1. ScBr3 in P63/mmc: r²SCAN+D4 magnetic moment 0.00 Bohr magnetons per atom
2. cubic NiRuGa₂ in #225: DFT (PBE) magnetic moment 0.00 Bohr magnetons per atom
3. HgIBr in P213: r²SCAN+rVV10 magnetic moment 0.00 Bohr magnetons per atom
4. triclinic MgSeO₃·H₂O in #1: r²SCAN+U magnetic moment 0.00 Bohr magnetons per atom
5. Cd3Cr2O6 in C2/m: r²SCAN+U magnetic moment 0.00 Bohr magnetons per atom
6. Li4Sc2P3Cl in P-3m1: DFT (r2SCAN) magnetic moment 0.00 Bohr magnetons per atom
7. V2TeCl2 in P63/mmc: DFT (r2SCAN) magnetic moment 0.00 Bohr magnetons per atom
8. rhombohedral bismuth chromite in #148: r²SCAN+U magnetic moment 0.00 Bohr magnetons per atom; vs measured: BiCrO3 (C2/c): saturation moment per atom = 0.01 μB (in a saturating field, approximate weak net moment of antiferromagnet, below 120 K)
9. monoclinic Li₄CuAlS₄ in #4: DFT (PBE) magnetic moment 0.00 Bohr magnetons per atom
10. rhombohedral Ca₂CrReO₆ in #148: r²SCAN+rVV10 magnetic moment 0.10 Bohr magnetons per atom
11. TlBiO2 in P21/m: r²SCAN+rVV10 magnetic moment 0.00 Bohr magnetons per atom
12. rhombohedral Sc₃InO₆ in #146: r²SCAN+rVV10 magnetic moment 0.00 Bohr magnetons per atom
13. Cd2(CO3)(SeO3) in P21/m: DFT (r2SCAN) magnetic moment 0.00 Bohr magnetons per atom
14. orthorhombic YSBr in #59: r²SCAN+D4 magnetic moment 0.00 Bohr magnetons per atom
15. tetragonal Re₂Ga in #139: DFT (PBE) magnetic moment 0.00 Bohr magnetons per atom
16. orthorhombic TiAuIn in #63: DFT (r2SCAN) magnetic moment 0.00 Bohr magnetons per atom
17. tetragonal CaVHO₂ in #123: DFT (r2SCAN) magnetic moment 0.00 Bohr magnetons per atom
18. tetragonal HfZrPd in #127: DFT (PBE) magnetic moment 0.00 Bohr magnetons per atom
19. orthorhombic CaAuGa in #62: DFT (PBE) magnetic moment 0.00 Bohr magnetons per atom
20. monoclinic Li₅Fe₄O₉ in #12: r²SCAN+U magnetic moment 0.06 Bohr magnetons per atom
21. Ba3Os2Tc2O12 in R-3m: DFT (r2SCAN) magnetic moment 0.00 Bohr magnetons per atom
22. orthorhombic Li₄Ba₃Sb₄ in #71: DFT (PBE) magnetic moment 0.00 Bohr magnetons per atom
23. groutite (manganese oxyhydroxide): r²SCAN+rVV10 magnetic moment 0.00 Bohr magnetons per atom
24. trigonal Li₂HfN₂ in #164: DFT (PBE) magnetic moment 0.00 Bohr magnetons per atom